Computed values

formula	symmetry	case	functional	remark	result
CsAgO	I4/mmm, #139	-0.75% uniaxial strain parallel to [100]	PBEsol	-	E_strain 0.184 meV per atom; tension-positive uniaxial stress -0.234 GPa
Pt₅HgP	P4/mmm, #123	(001)-plane biaxial strain: +1.2%	SevenNet-l3i5 (machine-learned potential)	-	E_strain 3.699 meV per atom; average in-plane stress (σxx + σyy)/2 (tensile > 0) 2.956 GPa
ordered W₀.₅Mo₀.₅O₃	-	sheet, biaxial strain ε∥ = +2%	PET-OMAD-S (machine-learned potential)	-	E_strain 8.806 meV per atom; mean in-plane 2D stress (positive = tensile) 3.707 N/m
Zr2P2ClBr	-	sheet, -1% biaxial strain in its plane	AM05	-	E_strain 0.898 meV per atom; mean in-plane 2D stress (positive = tensile) -0.043 N/m
FeNi₅	P3̄m1, #164	+2.4% axial strain along [0001] at fixed cross-section	EAM (force field)	-	E_strain 6.033 meV per atom; tension-positive uniaxial stress 6.997 GPa
PdPtSi₂	Pmn2₁, #31	+3% biaxial strain parallel to (001), zero out-of-plane strain	PET-OMAD-S (machine-learned potential)	-	E_strain 28.58 meV per atom; average in-plane stress (σxx + σyy)/2 (tensile > 0) 9.720 GPa
ordered NiSe₀.₅Te₀.₅	-	sheet, -1.2% uniaxial strain along the shortest lattice vector	PET-OMAD-S (machine-learned potential)	-	E_strain 0.315 meV per atom; uniaxial membrane stress (negative in compression) -0.305 N/m
wurtzite gallium phosphide	-	(101̄0)-plane biaxial strain: +2%	PBEsol	-	E_strain 8.601 meV per atom; average in-plane stress (σxx + σyy)/2 (tensile > 0) 3.505 GPa
RuIr5	C2/m	-3.6% uniaxial strain along [001], other dimensions held	MACE-MPA-0 (machine-learned potential)	-	E_strain 50.22 meV per atom; tension-positive uniaxial stress -33.06 GPa
Ge3Si13	Cm	+1% uniaxial strain along [100]	SevenNet-0 (machine-learned potential)	-	E_strain 0.742 meV per atom; tension-positive uniaxial stress 1.140 GPa
Ga2TeSe	R3m	-1% biaxial strain in the (0001) plane	SevenNet-0+D3(BJ) (machine-learned potential)	-	E_strain 1.279 meV per atom; average in-plane stress (σxx + σyy)/2 (tensile > 0) -0.774 GPa
cubic strontium hafnate	Pm3̄m, #221	+1.6% axial strain along [110] at fixed cross-section	optB88-vdW	-	E_strain 3.243 meV per atom; tension-positive uniaxial stress 4.610 GPa
RbAu3Se2	P-3m1	+3.6% biaxial strain in the (0001) plane, other dimensions held	PET-OMat-S (machine-learned potential)	-	E_strain 4.586 meV per atom; average in-plane stress (σxx + σyy)/2 (tensile > 0) 0.555 GPa
Sr₂TiSnO₆	P4/mmm, #123	+1% uniaxial strain parallel to [100]	PBEsol	-	E_strain 0.900 meV per atom; tension-positive uniaxial stress 2.484 GPa
alpha-silicon nitride	-	+2.4% biaxial strain parallel to (0001), zero out-of-plane strain	vdW-DF-cx	doubtful: it includes the strain energy of another functional's geometry	E_strain 0.636 meV per atom
Co₂Ni₃Si₁₀	Immm, #71	-1.5% uniaxial strain parallel to [100]	SevenNet-l3i5 (machine-learned potential)	-	E_strain 0.836 meV per atom; tension-positive uniaxial stress -1.340 GPa
Ti₃GeO₈	Cmmm, #65	(010)-plane biaxial strain: -1.2%	MACE-MPA-0 (machine-learned potential)	-	E_strain 5.319 meV per atom; average in-plane stress (σxx + σyy)/2 (tensile > 0) -6.986 GPa
ordered Hf₀.₂₅Zr₀.₇₅O₂	I4̄2m, #121	+1% uniaxial strain parallel to [110]	PET-MAD-S 1.6 (machine-learned potential)	-	E_strain 0.957 meV per atom; tension-positive uniaxial stress 2.608 GPa
Ga₅AlAs₆	P3m1, #156	(0001)-plane biaxial strain: +2.4%	PBEsol	-	E_strain 12.07 meV per atom; average in-plane stress (σxx + σyy)/2 (tensile > 0) 3.478 GPa
Y₄BiAsO₄	C2/m, #12	-3% uniaxial strain parallel to [010]	MACE-MPA-0 (machine-learned potential)	-	E_strain 4.687 meV per atom; tension-positive uniaxial stress -2.558 GPa
calcite-type GaBO3	R-3c	+1.2% biaxial strain in the (0001) plane	PBEsol	-	E_strain 3.538 meV per atom; average in-plane stress (σxx + σyy)/2 (tensile > 0) 5.792 GPa
rock-salt LiCl	Fm-3m	+2% biaxial strain in the (001) plane	PBE	-	E_strain 2.351 meV per atom; average in-plane stress (σxx + σyy)/2 (tensile > 0) 1.047 GPa
Ge₅Si	P3̄m1, #164	(0001)-plane biaxial strain: -2%	r2SCAN	-	E_strain 12.34 meV per atom; average in-plane stress (σxx + σyy)/2 (tensile > 0) -4.304 GPa
CaMnBi₂	P4/nmm, #129	(100)-plane biaxial strain: +2.4%	PBEsol	doubtful	E_strain 4.886 meV per atom